Formula, Symmetry, Case, Theory, Remark, Result
amorphous indium-zinc oxide (1:2 In:Zn), -, "In atom (bonded to 5 O; to 6 O without the defect; 2.81 Å from the defect) at an O vacancy (charge +2; the missing O was bonded to 2 In and 2 Zn; nearest metals In at 2.4 Å, Zn at 2.5 Å, Zn at 2.7 Å, In at 2.8 Å and Zn at 2.9 Å)", r2SCAN, "such values missed their lab check, which had only other elements; a learned potential made the glass; includes a lasting rearrangement of the glass", quadrupole coupling C_Q of ¹¹⁵In 196 MHz; field-gradient asymmetry η 0.38
substrate-free film of 6 cation layers cut parallel to (0001) from a wurtzite-type GaN crystal (P63mc), -, "(2×2) surface cell, NH2⁻ on the positive face and H⁺ on the negative face, 4 of each added per 35 Å²", r2SCAN on r2SCAN+rVV10 geometries, "not checked against measurements; unsure, as the film's gap is nearly or fully closed in r2SCAN+rVV10; sensitive to the arrangement of H", vacuum level at the polarization's positive face minus that at its negative face 3.69 eV
AlSb (F-43m) with C on 3.12% of the Al sites (5.4×10²⁰ cm⁻³), -, "periodic array of neutral dopants, at the undoped r2SCAN+rVV10 lattice, no spin-orbit coupling", HSE06 on r2SCAN geometries, not checked against measurements; one dopant per cell can't show mixed charge states, number of free carriers per dopant in the host's bands 0.00
trinickel silicide (1 0 0) surface, "Pm-3m, cubic", "L12 structure, 17.3 Å slab, relaxed in the 1×1 cell, cut between atomic planes 1.73 Å apart, with Ni and Si outermost on one side and Ni on the other, on the side cut with Ni and Si outermost, for the outermost Ni atom", r2SCAN, r2SCAN probably overstates the clean faces' magnetism, outward displacement from the bulk site 0.08 Å; lateral displacement from the bulk site 0.00 Å; Bader charge -0.03 e; shortest Ni-Si distance 2.457 Å; atomic magnetic moment 0.00 μB
wurtzite-structure Al0.67Sc0.33N containing 8.33 at.% calcium and 8.33 at.% titanium relative to total cations, -, "fully relaxed, single Al24Sc16Ti4Ca4N48 SQS", r2SCAN, -, static permittivity perpendicular to c (at fixed strain) 10.54; static permittivity along c (at fixed strain) 15.09
C on Hf's site near the interface of monoclinic HfO2(001) on amorphous SiO2, -, "0.4 Å into the monoclinic HfO2 from interface 2, at a site bonded to 7 O", HSE06, one site in one model; a metastable level; includes a wider rearrangement of the stack; this method missed its lab check, transition level above valence band of amorphous SiO2 (0/-1) 6.09 eV; transition level below conduction band of amorphous SiO2 (0/-1) 1.38 eV
monoclinic hafnium dioxide, -, "defect pair of substitutional W on the Hf site and substitutional Mg on the Hf site, charge -2, spin 1, about C1 symmetry, nucleus: O with 1 W at 1.96 Å, 1 Hf at 1.99 Å and 1 Mg at 2.17 Å, 1.96 Å from the atom with the most spin", DD-PBE0 on HSE06 geometries, -, isotropic ¹⁷O hyperfine coupling a 0.54 MHz; axial ¹⁷O hyperfine coupling b (A∥ = a + 2b) -2.98 MHz; quadrupole coupling eQVzz/h of ¹⁷O -2.67 MHz; net spin on the atom (in its Voronoi cell) 0.068 electrons
hydroxylated (101) face of α-cristobalite SiO2 with 4.9 OH nm⁻² present as single silanols, -, "gain peak (mostly the symmetric N-H stretch of weakly hydrogen-bonded NH2 bonded to N) in the infrared difference spectrum (after less before, reacting groups only, field normal to the surface, 20 cm-1 line width) of the step O-MoCl4* + N2H4 → O-MoCl3(NHNH2)* + HCl (earlier: MoCl5 binds at O-H and loses Cl as HCl), cell area 1.6 nm²", r2SCAN+rVV10, such values missed their lab check in r2SCAN+rVV10; the product may have lower forms, harmonic wavenumber 3428 cm-1